Computed values

Within DFT (r2SCAN), SrAu₂Cd in R3̄m is found to have a phonon-induced electrical resistivity parallel to the basal plane at 300 K of 9.481 uOhm cm, a c-axis electron-phonon resistivity at 300 K of 32.76 uOhm cm, an EPC constant λ of 0.380 and an electron mean free path at 300 K of 11.65 nm. Within DFT (r2SCAN), SrIn₂ in P4/nmm is found to have a phonon-induced electrical resistivity parallel to the basal plane at 300 K of 18.87 uOhm cm, a c-axis electron-phonon resistivity at 300 K of 399.0 uOhm cm, an EPC constant λ of 0.238 and an electron mean free path at 300 K of 13.24 nm.